First-principles data

According to DFT (PBEsol), ordered Ga₀.₅Al₀.₅N (space group P3m1, no. 156) has a lowest ω_opt(Γ) (< 0 if imaginary) of 181.2 cm⁻¹.

According to DFT-LDA, BaFCl (space group F-43m) has a lowest ω_opt(Γ) (< 0 if imaginary) of 105.2 cm⁻¹, an average electronic part of the relative permittivity of 2.789, a static refractive index n(0) averaged over directions of 1.670 and a birefringence Δn (ne − no) of 0.000. Experiment gives BaFCl (tetragonal, P4/nmm) a refractive index of 1.64 (at 589 nm).

According to MACE-MPA-0 (machine-learned potential), ordered Mg₀.₂₅Zn₀.₇₅S₀.₇₅Te₀.₂₅ (space group P3m1, no. 156) (+1.5% axial strain in the [112̄0] direction) has a lowest ω_opt(Γ) (< 0 if imaginary) of 38.45 cm⁻¹.

According to SevenNet-l3i5 (machine-learned potential), Ga₄AsBi₃ (space group Amm2, no. 38) has a lowest ω_opt(Γ) (< 0 if imaginary) of 28.80 cm⁻¹.

According to PBE+D3(BJ), ordered In₀.₂₅Ga₀.₇₅S (space group P3m1, no. 156) has a lowest ω_opt(Γ) (< 0 if imaginary) of 23.51 cm⁻¹.

According to PET-OMat-S (machine-learned potential), wurtzite CdSe (space group P63mc) has a lowest ω_opt(Γ) (< 0 if imaginary) of 37.00 cm⁻¹.

According to MEAM (force field), rock salt TiN (space group Fm3̄m, no. 225) (biaxially strained by +1% in the (110) plane) has a lowest ω_opt(Γ) (< 0 if imaginary) of 514.1 cm⁻¹.

According to PET-OMat-S (machine-learned potential), Fe6PtGa (space group P4/mmm) has a lowest ω_opt(Γ) (< 0 if imaginary) of 105.6 cm⁻¹.

According to DFT (r2SCAN), WO3 (space group Pm-3m) has a lowest ω_opt(Γ) (< 0 if imaginary) of -322.8 cm⁻¹.

According to DFT (PBEsol), ordered RuGe₀.₂₅Si₀.₇₅ (space group R3, no. 146) (biaxially strained by +3.6% in the (112̄0) plane) has a lowest ω_opt(Γ) (< 0 if imaginary) of 136.1 cm⁻¹.

According to DFT (r2SCAN), AlSb (space group F-43m) (+3% biaxial strain in the (001) plane) has a lowest ω_opt(Γ) (< 0 if imaginary) of 301.3 cm⁻¹.

According to DFT (PBEsol), hcp Ag (space group P6₃/mmc, no. 194) has a lowest ω_opt(Γ) (< 0 if imaginary) of 72.39 cm⁻¹.

According to MACE-MPA-0 (machine-learned potential), ordered Sn₀.₅Si₀.₅O₂ (space group F4̄3m, no. 216) has a lowest ω_opt(Γ) (< 0 if imaginary) of -131.8 cm⁻¹.

According to DFT (PBEsol), NiSc (space group Pm-3m) (+1.5% biaxial strain in the (001) plane) has a lowest ω_opt(Γ) (< 0 if imaginary) of 191.7 cm⁻¹.

According to MACE-MPA-0 (machine-learned potential), HfTa₃C₄ (space group Pm3̄m, no. 221) has a lowest ω_opt(Γ) (< 0 if imaginary) of 131.8 cm⁻¹.

At the DFT (PBEsol) level, alpha-Li₃N (biaxially strained by +1.5% in the (101̄0) plane) shows a lowest ω_opt(Γ) (< 0 if imaginary) of -89.01 cm⁻¹.

At the PET-OMat-S (machine-learned potential) level, MnCo₂ (space group Fd3̄m, no. 227) shows a lowest ω_opt(Γ) (< 0 if imaginary) of 143.6 cm⁻¹.

According to DFT (r2SCAN), ZnAl₂ (space group P3̄m1, no. 164) (biaxially strained by -3% in the (0001) plane) (remark: doubtful: the k-mesh, or the interpolation on it, may be too coarse) has a lowest ω_opt(Γ) (< 0 if imaginary) of 95.60 cm⁻¹.

At the DFT (PBE) level, wurtzite InAs (space group P63mc) (+2% biaxial strain in the (0001) plane, other dimensions held) shows a lowest ω_opt(Γ) (< 0 if imaginary) of 42.56 cm⁻¹.

At the SevenNet-0 (machine-learned potential) level, ordered In₀.₅GaAl₀.₅O₃ (space group R3, no. 146) shows a lowest ω_opt(Γ) (< 0 if imaginary) of 140.8 cm⁻¹.

According to PET-MAD-S 1.6 (machine-learned potential), Ag₅CuIn₂ (space group Pmm2, no. 25) has a lowest ω_opt(Γ) (< 0 if imaginary) of 64.39 cm⁻¹.

According to DFT (r2SCAN), Li2AuGa (space group F-43m) has a lowest ω_opt(Γ) (< 0 if imaginary) of 129.2 cm⁻¹.

According to DFT (PBE), L10 NiCu (space group P4/mmm, no. 123) has a lowest ω_opt(Γ) (< 0 if imaginary) of 189.1 cm⁻¹.

At the DFT (PBEsol) level, MgZn₂O₃ (space group I4̄m2, no. 119) (biaxially strained by +0.5% in the (100) plane) shows a lowest ω_opt(Γ) (< 0 if imaginary) of 114.8 cm⁻¹, an average electronic part of the relative permittivity of 4.235 and a static refractive index n(0) averaged over directions of 2.058.

At the DFT (r2SCAN) level, GaAl₅P₆ (space group Pmm2, no. 25) (at the lattice parameters of GaAl₅As₆) shows a lowest ω_opt(Γ) (< 0 if imaginary) of 90.00 cm⁻¹, an average electronic part of the relative permittivity of 7.937 and a static refractive index n(0) averaged over directions of 2.817.

At the PBEsol+D3 level, ordered Cd₀.₅Hg₀.₅S₀.₅Se₀.₅ (space group P3m1, no. 156) (+0.8% axial strain in the [0001] direction) shows a lowest ω_opt(Γ) (< 0 if imaginary) of 27.44 cm⁻¹.

According to DFT (PBEsol), Cu₂O (space group Pn3̄m, no. 224) (+3% strain along the [111] axis, no transverse cell relaxation) has a lowest ω_opt(Γ) (< 0 if imaginary) of 65.27 cm⁻¹.

At the optB88-vdW level, ordered Si₀.₅Ge₀.₅ (space group P3m1, no. 156) (biaxially strained by +1.6% in the (0001) plane) shows a lowest ω_opt(Γ) (< 0 if imaginary) of 55.72 cm⁻¹.

At the DFT (PBE) level, TiRuIrAl (space group P4mm) (+1.5% uniaxial strain along [001]) shows a lowest ω_opt(Γ) (< 0 if imaginary) of 135.2 cm⁻¹.

At the Tersoff (force field) level, GeSi₂ (space group Imma, no. 74) (pressurized to 3 GPa) shows a lowest ω_opt(Γ) (< 0 if imaginary) of 159.6 cm⁻¹.

At the r²SCAN+rVV10 level, 1T-HfSe₂ (space group P3̄m1, no. 164) (biaxially strained by +0.5% in the (0001) plane) shows a lowest ω_opt(Γ) (< 0 if imaginary) of 104.8 cm⁻¹.

At the MACE-MPA-0 (machine-learned potential) level, NiCuAl2 (space group P4/mmm) (+2% biaxial strain in the (001) plane, other dimensions held) shows a lowest ω_opt(Γ) (< 0 if imaginary) of 117.0 cm⁻¹.